r2SCAN run on CuMn in P4/mmm, (101) slab finished: E_vac − E_F = 4.25 eV
r2SCAN run on HoMg2Co9 in R-3m, (11-26) surface finished: E_vac − E_F = 3.90 eV
r2SCAN run on B2Co9Si4 in I-42m, (110) slab finished: E_vac − E_F = 5.00 eV
r2SCAN run on GaZr3N2 in P63/mmc, (10-12) surface finished: E_vac − E_F = 3.74 eV
r2SCAN run on HfSi in Cmcm, (101) slab finished: E_vac − E_F = 4.22 eV
r2SCAN run on InMg8 in I4/mmm, (211) slab finished: E_vac − E_F = 3.73 eV
r2SCAN run on AgLa2Ni2 in Cmmm, (151) slab, spin polarisation off finished: E_vac − E_F = 2.78 eV
r2SCAN+rVV10 run on LaAg2Sb2 in Cmcm, (111) surface finished: E_vac − E_F = 3.82 eV
r2SCAN+rVV10 run on As2Sc5Se4 in C2/m, (131) slab finished: E_vac − E_F = 3.85 eV
r2SCAN run on OTlZr3 in Cmcm, (021) slab finished: E_vac − E_F = 4.02 eV
r2SCAN run on Fe3Co4Al in P4/mmm, (112) surface finished: E_vac − E_F = 4.86 eV
r2SCAN run on Bi2FeGd6 in P-62m, (10-10) slab finished: E_vac − E_F = 3.25 eV
r2SCAN run on Ge2IrLa in Cmcm, (131) slab finished: E_vac − E_F = 3.84 eV
r2SCAN run on CNb3 in Pmmn, (120) slab finished: E_vac − E_F = 4.11 eV
r2SCAN run on Ni3Sn in Pmmn, (021) slab, spin polarisation off finished: E_vac − E_F = 4.69 eV
r2SCAN run on Pb3Zr5 in P6_3/mcm, (10-12) slab finished: E_vac − E_F = 4.02 eV
r2SCAN run on Cu2Sc3Zr in P4/mmm, (110) slab finished: E_vac − E_F = 3.48 eV
r2SCAN run on IrRuSc2 in Fm-3m, (110) slab finished: E_vac − E_F = 4.11 eV
r2SCAN run on HfPdAu2 in Pmmn, (001) surface finished: E_vac − E_F = 4.54 eV
r2SCAN run on Al2CoHf in Cmcm, (021) slab, spin polarisation off finished: E_vac − E_F = 4.06 eV
r2SCAN run on Fe7Co in R-3m, (10-11) surface finished: E_vac − E_F = 3.91 eV
r2SCAN run on B2Nb3 in P4/mbm, (301) slab finished: E_vac − E_F = 3.96 eV; vs measured: B2Nb3 (P4/mbm): work function 3.37 eV (298 K)
r2SCAN+rVV10 run on Sr3Zn2Bi4 in C2/m, (001) surface finished: E_vac − E_F = 3.62 eV
r2SCAN run on V3Te in Pm-3n, (210) surface finished: E_vac − E_F = 3.97 eV
r2SCAN run on OScTi in P-3m1, (10-12) slab finished: E_vac − E_F = 3.32 eV
r2SCAN run on FeNi6Zr2 in C2/m, (011) slab finished: E_vac − E_F = 4.10 eV
r2SCAN run on ScNb3C4 in Cmmm, (201) surface finished: E_vac − E_F = 3.59 eV
r2SCAN run on CuSb in P6_3/mmc, (11-21) slab finished: E_vac − E_F = 4.53 eV
r2SCAN run on ZrTiC in C2/m, (100) surface finished: E_vac − E_F = 4.45 eV
r2SCAN+rVV10 run on CaGa2 in P6_3/mmc, (10-12) slab finished: E_vac − E_F = 3.34 eV
r2SCAN run on OSbSc2 in Pmmn, (001) slab finished: E_vac − E_F = 3.24 eV
r2SCAN run on Rh5Y in P6/mmm, (30-31) slab finished: E_vac − E_F = 4.30 eV